{"compound": "monoclinic TaMoSe3Te", "space_group": "Cm", "system": "2D form, layer count 1", "method": "HSE06+D3(BJ)", "calculated band gap [eV]": 0.52}
{"compound": "trigonal Mn2GeI6", "space_group": "P-31m", "system": "neutral Mn on the I site (Mn_I), supercell of 27 atoms", "method": "r2SCAN", "remark": "not the ground state", "net μ_spin per cell [μ_B]": 32, "largest atomic spin magnetic moment [μ_B]": 4.611}
{"compound": "Ti5Nb2", "space_group": "C2/c", "method": "PBEsol", "minimum optical phonon frequency ω_min at the Γ point (imaginary modes negative) [cm^-1]": 19.06}
{"compound": "tetragonal Ti5WCo4", "space_group": "P4/mmm", "system": "(110) surface, thickness t = 8.5 Å", "method": "r²SCAN+rVV10", "WF [eV]": 4.39}
{"compound": "trigonal CrMo3C2N2", "space_group": "P3m1", "method": "HSE06", "remark": "doubtful: it includes the strain energy of another functional's geometry", "ΔEf [eV atom⁻¹]": -0.10}
{"compound": "Mn6Co5Ni", "space_group": "Immm", "system": "(001) surface, 6.0 Å film", "method": "r2SCAN", "mean nearest-neighbor separation [angstrom]": 2.462, "extent of the slab's atomic coordinates along the surface normal [angstrom]": 4.188, "separation of the closest pair of atoms [angstrom]": 2.453}
{"compound": "Ba2VSe3S", "space_group": "P21", "method": "PBEsol", "V/N [A^3/atom]": 28.3}
{"compound": "cubic Cs2UBr6", "space_group": "Fm-3m", "system": "(111) surface, thickness t = 6.4 Å", "method": "PBEsol", "E_vac − E_VBM [eV]": 4.06}
{"compound": "CdHg3Te4", "space_group": "R3m", "system": "Li substituting for Hg (site 2 of 3), 1 in 12", "method": "BEEF-vdW", "remark": "doubtful: it includes the strain energy of another functional's geometry", "substitution energy [eV]": -1.08}
{"compound": "monoclinic AuAlS2", "space_group": "P2/c", "system": "(110) surface, thickness t = 12.6 Å", "method": "HISS", "remark": "doubtful: it includes the strain energy of another functional's geometry", "surface energy σ [J/m^2]": 0.64}
{"compound": "ScCoFeGe2", "space_group": "I-4m2", "method": "HSE06", "calculated band gap [eV]": 0.00}
{"compound": "Si2CGe", "space_group": "Fmm2", "method": "r²SCAN+D3(BJ)", "remark": "doubtful: it includes the strain energy of another functional's geometry", "ΔEf [eV atom⁻¹]": 0.35}
{"compound": "rhombohedral Sc6ReO12", "space_group": "R-3", "system": "neutral Sc-site vacancy (V_Sc), supercell of 38 atoms", "method": "r²SCAN+D3(BJ)-ATM", "remark": "doubtful", "calculated widest band gap in the vicinity of the Fermi level [eV]": 1.442}
{"compound": "orthorhombic ordered Sr0.5Ca0.5Ga2O4", "space_group": "Imm2", "system": "neutral O-site vacancy (V_O) (site 2 of 3), 28-atom supercell, elemental reference states", "method": "HSE06", "E_form [eV]": 3.83}
{"compound": "monoclinic ordered MoS0.25SeTe0.75", "space_group": "Cm", "system": "neutral Mo on the Te site (Mo_Te) (site 1 of 3), supercell of 24 atoms", "method": "r²SCAN+rVV10", "net μ_spin per cell [μ_B]": 2, "largest atomic spin magnetic moment [μ_B]": 1.402}
{"compound": "rhombohedral VTi3C3N", "space_group": "R3m", "method": "PET-OMAD-S (machine-learned potential)", "bulk modulus B [GPa]": 260}
{"compound": "tetragonal LaNiFeAl2", "space_group": "P4/nmm", "method": "PBEsol", "V/N [A^3/atom]": 17.2}
{"compound": "hexagonal YFBr2", "space_group": "P63/mmc", "system": "2D form, layer count 1", "method": "rev-vdW-DF2", "calculated band gap [eV]": 3.87}
{"compound": "Sr2CrTaO6", "space_group": "I4/m", "system": "neutral Sr vacancy, 30-atom cell, from the pure elements", "method": "r²SCAN+rVV10", "remark": "not the ground state; doubtful: it includes the strain energy of another functional's geometry", "E_form [eV]": 7.85}
{"compound": "tetragonal Fe4Ru8MgInGa2", "space_group": "I4/mmm", "method": "PBEsol", "density of states N(E) averaged over approximately EF ± 0.4 eV [states/eV per atom]": 0.895, "spin polarization ratio near the Fermi energy [%]": 31.69, "largest atomic spin magnetic moment [μ_B]": 2.735, "mixing energy relative to Fe2Ru4InGa and Fe2Ru4MgGa in the P4/mmm structure [meV/atom]": 0.232}
{"compound": "triclinic Cu4MnSi2S7", "space_group": "P1", "system": "neutral S-site vacancy (V_S) (site 4 of 4), 28-atom supercell, elemental reference states", "method": "AM05", "remark": "doubtful: it includes the strain energy of another functional's geometry", "E_form [eV]": 2.71}
{"compound": "tetragonal FeCo2PtN", "space_group": "P4/mmm", "system": "neutral H interstitial defect (H_i), supercell of 30 atoms", "method": "optPBE-vdW", "density of states N(E) averaged over approximately EF ± 0.4 eV [states/eV per atom]": 0.937, "spin polarization ratio near the Fermi energy [%]": -57.36, "net μ_spin per cell [μ_B]": 35.45, "largest atomic spin magnetic moment [μ_B]": 2.660}
{"compound": "monoclinic Sc4AsTeSe3", "space_group": "Cm", "method": "r2SCAN", "transverse wave speed cT in a polycrystalline solid [km/s]": 2.983, "elastic Debye temperature θD [K]": 342.7}
{"compound": "GaAl2Sb3", "space_group": "P2", "system": "Pb substituting for Ga, 1 in 4", "method": "r2SCAN", "lattice parameter a [angstrom]": 6.230, "b-axis length [angstrom]": 6.230, "cell parameter along the c axis [angstrom]": 9.835, "average bond length at the dopant site (4 nearest neighbors) [angstrom]": 2.943, "lattice volume change on a per-atom basis [%]": 3.147}
{"compound": "tetragonal Mg3Ge2", "space_group": "P43212", "system": "Ga on the Ge site (Ga_Ge), 1 in every 16 substituted", "method": "r2SCAN", "remark": "doubtful: it includes the strain energy of another functional's geometry", "substitution energy [eV]": -0.08}
{"compound": "tetragonal Y3Ge2", "space_group": "P4/mbm", "system": "(100) surface, thickness t = 3.8 Å", "method": "PBEsol", "WF [eV]": 3.11}
{"compound": "tetragonal Ti3MoRu2", "space_group": "P4/mmm", "method": "r2SCAN", "density of states N(E) averaged over approximately EF ± 0.2 eV [states/eV per atom]": 0.660}
{"compound": "orthorhombic Ba2YPd3Sb4", "space_group": "C222", "system": "Sn on the Sb site (Sn_Sb) (site 2 of 3), 1 in every 12 substituted", "method": "r²SCAN+SOC", "remark": "doubtful: it includes the strain energy of another functional's geometry", "substitution energy [eV]": 0.16}
{"compound": "tetragonal HfTiGe", "space_group": "P4/nmm", "system": "neutral Hf-site vacancy (V_Hf), supercell of 24 atoms", "method": "HSE06", "density of states N(E) averaged over approximately EF ± 0.4 eV [states/eV per atom]": 0.655}
{"compound": "cubic ordered Mg0.5Zn0.5Ag", "space_group": "Fm-3m", "system": "(110) surface, thickness t = 6.8 Å", "method": "BLYP", "density of states N(E) averaged over approximately EF ± 0.2 eV [states/eV per atom]": 0.407}
{"compound": "tetragonal Y2CoAg", "space_group": "P4/mmm", "system": "(110) surface, thickness t = 7.1 Å", "method": "PBEsol", "remark": "doubtful", "density of states N(E) averaged over approximately EF ± 0.2 eV [states/eV per atom]": 0.839}
{"compound": "RbGdTe4", "space_group": "P4/nbm", "system": "(100) surface, 13.5 Å film", "method": "HSE06", "calculated band gap [eV]": 1.42}